ωB97M-V/C-PCM//B3LYP-D4 run on reaction of HF2⁻ with Si(OSiH3)2(GeH3)-GeH3 in water, breaking the Si–Ge bond (cluster model of native-oxide-covered SiGe), plus 3 explicit H2O, etchant conc. 1 M, proceeding associatively (remark: this method missed its lab check; ωB97M-V's barriers for Ge and SiGe are far above those from measured etch rates) finished: largest free energy barrier at 25 °C measured from the reactants or any preceding minimum = 53.0 kJ mol⁻¹, base-10 logarithm of the per-bond Eyring rate in s⁻¹ at 25 °C and an etchant concentration of 1 mol L⁻¹ = 3.5
DD-PBE0 + transition-state theory with r2SCAN prefactors run on oxygen vacancy, amorphous InGaZnO4, 3 K/ps cooling, S4 (168-atom structural model) (remark: a learned potential made the glass; not checked against measurements) finished: lg(D / cm² s⁻¹) at 300 °C, Fermi level at E_C, with trapping at charge 0 = -19.1
r2SCAN run on H_i defect in amorphous In-Ga-Zn oxide, cation ratio In:Ga:Zn = 2:1:3, site average (remark: a learned potential made the glass; not checked against measurements; the RPA puts such levels lower in energy; some of its traps are shallow in r2SCAN, and may ionise in a larger cell) finished: (+1/−1) charge transition level below the CBM = -0.92 eV, E_c − E(+1/-1), both charge states taken after any downhill hop = -0.92 eV
r2SCAN with half a core hole run on amorphous In-Ga-Zn oxide (In:Ga:Zn = 10:1:1), O atom (neighbours In at 2.07 Å (which has 5 O), In at 2.10 Å (6 O), In at 2.16 Å (6 O)), defect-free, quenched sample 2, 1 eV broadening, energy scale calibrated to ZnO's measured peak (remark: not checked against measurements; a learned potential made the glass) finished: oxygen K-edge photoabsorption cross section at peak 1 of 3 = 1.06 Mb, X-ray absorption cross-section σ at the 2nd of 3 O K-edge peaks = 0.88 Mb, O K-edge absorption cross section at the 3rd of 3 peaks = 0.84 Mb
scalar-relativistic MP2 run on Cr + Pt system (two neutral atoms in free space), lowest electronic state found, relative to the separated-atom limit (remark: not checked against measurements; lacks spin-orbit coupling, which matters here; less sure, as one determinant describes the pair poorly) finished: energy relative to the separated atoms at R = 1.8 Å = -0.406 eV, energy relative to the separated atoms at R = 2 Å = -2.009 eV
RPBE run on Si dangling bond back-bonded to two Si and one O near the interface of the HfO2/SiO2/Si(001) stack, 0.5 Å into the Si from interface 4, the lower (001) face of Si against SiO2, total charge 0, reaction: among the atoms of Si-H + HF, a step that breaks Si-H, O-H and Hf-F and forms Si-F, Hf-H and H-H (remark: one path at one site in one model; the start differs between HSE06 and r2SCAN; not checked against measurements) finished: energy change of the reaction (products minus reactants) = -0.87 eV
HSE06 run on TaRuTe4 (Pmn21, orthorhombic), r2SCAN-optimized geometry with lattice parameters a < b < c (remark: without dispersion, so weakly bound layers or chains may lie too far apart) finished: areal ballistic conductance for transport normal to the (111) plane = 0.247 ×10¹⁵ S/m²
PBE0-D3(BJ)//ωB97X-D3(BJ) run on gas-phase reaction SiCl(CH3)3 + Si(OH)(NH2)3 → Si(CH3)3(OSi(NH2)3) + HCl, second reactant: a molecular model of a silanol on nitride; surface modeled: silicon nitride (remark: not checked against measurements) finished: enthalpy change of the reaction at 298 K = -8.5 kJ mol⁻¹